bare Ru(0001), reaction SiMe2(tBu)(NMe2) → C8H20NSi* + H* (by C-H scission; SiMe2(tBu)(NMe2) = (tert-butyl)(dimethylamino)dimethylsilane), 1.01 nm² cell
functional: optB88-vdW//r²SCAN+rVV10
remark: not checked against measurements
ΔE_rxn (separated reactants → adsorbed products, surface annealed): -1.65 eV